monoclinic Bi<sub>5</sub>In<sub>4</sub>Mg<sub>3</sub> (space group C2/m, no. 12) by r2SCAN+rVV10 -> 450 nm reflectance 66 %, 550 nm reflectance 66 %, 633 nm reflectance 65 %, 650 nm reflectance 65 %
orthorhombic RhLa<sub>2</sub>N<sub>3</sub> (space group Immm, no. 71) by r²SCAN -> 450 nm reflectance 37 %, 550 nm reflectance 33 %, 633 nm reflectance 30 %, 650 nm reflectance 30 %
monoclinic Zn<sub>2</sub>Rh<sub>3</sub>Zr<sub>2</sub> (space group C2/m, no. 12) by r²SCAN -> 450 nm reflectance 44 %, 550 nm reflectance 47 %, 633 nm reflectance 52 %, 650 nm reflectance 53 %
tetragonal SnZrSc<sub>2</sub> (space group P4/mmm, no. 123) by r²SCAN -> 450 nm reflectance 49 %, 550 nm reflectance 45 %, 633 nm reflectance 43 %, 650 nm reflectance 45 %
rhombohedral In<sub>5</sub>Mg<sub>12</sub>Ba<sub>2</sub> (space group R-3m, no. 166) by r²SCAN -> 450 nm reflectance 74 %, 550 nm reflectance 74 %, 633 nm reflectance 74 %, 650 nm reflectance 74 %
trigonal In<sub>2</sub>Pd<sub>3</sub>CoSe<sub>6</sub> (space group P-3m1, no. 164) by r²SCAN -> 450 nm reflectance 48 %, 550 nm reflectance 49 %, 633 nm reflectance 52 %, 650 nm reflectance 52 %
orthorhombic ordered Mg<sub>2</sub>Ga<sub>0.5</sub>Al<sub>0.5</sub> (space group Amm2, no. 38) by r²SCAN -> 450 nm reflectance 86 %, 550 nm reflectance 85 %, 633 nm reflectance 85 %, 650 nm reflectance 85 %
rhombohedral Bi<sub>2</sub>Sn<sub>4</sub>Sb (space group R-3m, no. 166) by r2SCAN+rVV10 -> 450 nm reflectance 90 %, 550 nm reflectance 90 %, 633 nm reflectance 89 %, 650 nm reflectance 89 %
Pd4CuBi (space group C2/m) by r²SCAN -> 450 nm reflectance 56 %, 550 nm reflectance 58 %, 633 nm reflectance 61 %, 650 nm reflectance 62 %
Cu3TeS4 (space group Pmn21) by r²SCAN -> 450 nm reflectance 45 %, 550 nm reflectance 44 %, 633 nm reflectance 46 %, 650 nm reflectance 46 %
orthorhombic OsYbO<sub>3</sub> (space group Cmcm, no. 63) by r²SCAN -> 450 nm reflectance 18 %, 550 nm reflectance 18 %, 633 nm reflectance 21 %, 650 nm reflectance 20 %
trigonal Cu<sub>2</sub>IrHf<sub>3</sub> (space group P-3m1, no. 164) by r²SCAN -> 450 nm reflectance 41 %, 550 nm reflectance 54 %, 633 nm reflectance 62 %, 650 nm reflectance 63 %